Computed values

Q: What does RPBE//rev-vdW-DF2 give for bond scission in CH3C(C)CHCC* to give CH3C(C)CHC* and a carbon adatom on Ru(0001) with a pre-existing oxygen adlayer of 11.8 atoms per nm² (in-plane cell area 1.02 nm²) (remark: not checked against measurements)?
A: The reaction energy with each species adsorbed separately is 0.61 eV.

Q: What does rev-vdW-DF2 give for NH3* → NH2* + H* on Mo(110) precovered with 2.7 CH2CHCH2/nm² (in-plane cell area 1.12 nm²) (remark: not checked against measurements)?
A: The reaction energy with each species adsorbed separately is -0.96 eV.

Task: estimate the rev-vdW-DF2//r²SCAN+rVV10 result for the reaction O-H* + (O)2TaCl3* → (O)3TaCl2* + HCl (later ligand exchange; following O-H* + TaCl5 → O-TaCl4* + HCl and then O-H* + O-TaCl4* → (O)2TaCl3* + HCl; the grafted Ta is bonded to two O of the surface) on amorphous SiO2 surface bearing 4.1 OH groups per nm² (A = 1.45 nm² per surface cell) (remark: not checked against measurements; may be largely strain; one patch of a glass that a learned potential made).
Answer: reaction energy with products at infinite separation 0.79 eV, reaction energy to the adsorbed products, before desorption 0.55 eV and energy of desorption of the gaseous product 0.24 eV

Q: What does r²SCAN+rVV10//rev-vdW-DF2 give for the reaction Rh(acac)(CO)* → Rh(acac)* + CO* on Rh(111) (acac: acetylacetonate) (remark: this method puts whole depositions too far uphill; the slab's lower magnetic state isn't used)?
A: The reaction energy with each species adsorbed separately is 0.57 eV.